Computed values

formula  symmetry  case  method  result
TiCoNi$_2$Al$_4$  P4/mmm  point defect V$_{\mathrm{Al}}^{0}$, 32 atoms per supercell  r2SCAN+rVV10  D(E) averaged from about 0.4 eV below to about 0.4 eV above E$_F$ 0.535 states/eV per atom
dizirconium silicide  P31m  point defect Al$_{\mathrm{Si}}$ (site 1 of 2), substituted fraction x = 1/9  mBEEF  D(E) averaged from about 0.4 eV below to about 0.4 eV above E$_F$ 0.847 states/eV per atom
ZrTi$_3$Sb$_2$P$_2$  P3m1  -  MS-PBEl  D(E) averaged from about 0.4 eV below to about 0.4 eV above E$_F$ 0.409 states/eV per atom
Ir$_4$Ni  R$\bar{3}$m  point defect Ag$_{\mathrm{Ni}}$, substituted fraction x = 1/7  LDA  D(E) averaged from about 0.4 eV below to about 0.4 eV above E$_F$ 1.146 states/eV per atom
TiCo$_2$Pt  P4/mmm  point defect Au$_{\mathrm{Pt}}$, with 25% gold  r2SCAN  D(E) averaged from about 0.4 eV below to about 0.4 eV above E$_F$ 0.487 states/eV per atom; spin polarization near the Fermi level -79.57 %; total magnetization of the cell 6.425 Bohr magnetons; maximum local spin moment 1.328 Bohr magnetons
silicon monotelluride  R$\bar{3}$m  point defect Al$_{\mathrm{Si}}$, substituted fraction x = 1/14  rVV10  D(E) averaged from about 0.4 eV below to about 0.4 eV above E$_F$ 0.116 states/eV per atom
Hf$_3$ZrS$_7$Te  Pm  point defect Zr$_{\mathrm{Hf}}^{0}$ (next to 4 S), 24 atoms per supercell  rVV10  D(E) averaged from about 0.4 eV below to about 0.4 eV above E$_F$ 0.160 states/eV per atom
Pt$_5$Ni$_7$  C2/m  point defect Cu$_{\mathrm{Ni}}$ (site 2 of 3), substituted fraction x = 1/21  HSEsol  D(E) averaged from about 0.4 eV below to about 0.4 eV above E$_F$ 0.303 states/eV per atom; spin polarization near the Fermi level -24.90 %; total magnetization of the cell 24.36 Bohr magnetons; maximum local spin moment 1.196 Bohr magnetons
Y$_6$AuAg$_5$  P2/m  point defect Zn$_{\mathrm{Au}}$, substituted fraction x = 1/4  r2SCAN+rVV10  D(E) averaged from about 0.4 eV below to about 0.4 eV above E$_F$ 0.644 states/eV per atom
InGaSb2  R3m  neutral In-on-Ga antisite (site 1 of 2), 32-atom cell  LDA  D(E) averaged from about 0.4 eV below to about 0.4 eV above E$_F$ 0.074 states/eV per atom
NbCo$_7$  Fm$\bar{3}$m  point defect Co$_{\mathrm{Nb}}^{0}$, 32 atoms per supercell  PBEsol  D(E) averaged from about 0.4 eV below to about 0.4 eV above E$_F$ 1.190 states/eV per atom; spin polarization near the Fermi level -45.60 %; total magnetization of the cell 37.74 Bohr magnetons; maximum local spin moment 1.769 Bohr magnetons
Sc3As2Se  C2/m  -  MS0  D(E) averaged from about 0.4 eV below to about 0.4 eV above E$_F$ 0.297 states/eV per atom
tin ditelluride  I4/mmm  point defect Bi$_{\mathrm{Sn}}$, substituted fraction x = 1/10  r2SCAN+rVV10  D(E) averaged from about 0.4 eV below to about 0.4 eV above E$_F$ 0.513 states/eV per atom
Ca$_2$PdIn  P4/mmm  point defect Pb$_{\mathrm{In}}$, substituted fraction x = 1/8  mBEEF  D(E) averaged from about 0.4 eV below to about 0.4 eV above E$_F$ 0.488 states/eV per atom
LaPdSi  P2$_1$3  point defect Sr$_{\mathrm{La}}$, substituted fraction x = 1/8  r2SCAN  D(E) averaged from about 0.4 eV below to about 0.4 eV above E$_F$ 0.503 states/eV per atom
CuSbAs$_2$  I$\bar{4}$2d  point defect Bi$_{\mathrm{Sb}}$, substituted fraction x = 1/8  LDA  D(E) averaged from about 0.4 eV below to about 0.4 eV above E$_F$ 0.249 states/eV per atom